Simulation summary

Formula	Space group	System	Functional	Remark	Result	expt.
CaCu2GaGe	I4mm	-	LDA	-	computed band gap 0.00 eV	-
ordered HfTe$_{1.5}$Se$_{0.5}$	Cm	-	rVV10	-	density of states within about 0.4 eV of the Fermi level 0.239 states/eV per atom; energy of mixing from HfSe2 and HfTe2 in the P-3m1 structure 6.654 meV/atom	-
Mn2WSi	Ama2	-	MACE-MPA-0 (machine-learned potential)	-	volume 12.5 Å³ per atom	-
Nb$_{2}$Ta$_{2}$CN	P3m1	-	HSE12s+SOC	-	density of states within about 0.2 eV of the Fermi level 0.322 states/eV per atom	-
SnGe$_{2}$C	R3m	-	PET-OMAD-S (machine-learned potential)	-	volume 19.1 Å³ per atom	-
InSe3	P1	-	HLE17	doubtful	hole mass (harmonic mean over directions) 1.231 m_e	-
zinc-blende CdSe	F-43m	-1.5% uniaxial strain along [111]	PBEsol on HSE06 bands + SOC	-	electron mobility at 300 K (mean over directions) 772.8 cm²/(V s); electron mobility at 300 K (along the stress) 767.4 cm²/(V s); electron mobility at 300 K (across the stress, on average) 775.5 cm²/(V s); hole mobility at 300 K (mean over directions) 56.70 cm²/(V s); hole mobility at 300 K (along the stress) 91.90 cm²/(V s); hole mobility at 300 K (across the stress, on average) 39.10 cm²/(V s)	unstrained CdSe (zincblende, F-43m): hole mobility 10 cm²/(V s) (intrinsic); unstrained CdSe (β, F-43m): electron mobility 500 cm²/(V s) (single crystal, 300 K, largest measured, nearly pure)
MgPbCdCuTe4	P2/m	-	MACE-MPA-0 (machine-learned potential)	-	shear modulus (Hill average) 14.52 GPa; Young's modulus (Hill average) 38.14 GPa; Poisson's ratio (Hill average) 0.313; longitudinal speed of sound in a polycrystal 2.873 km/s; transverse speed of sound in a polycrystal 1.499 km/s; elastic Debye temperature 161.6 K	-